Computed values

Formula  Space group  Case  Functional  Computed energy gap [eV]
AlCuFe  P4/nmm, no. 129  ++−− spin pattern  r²SCAN  0.00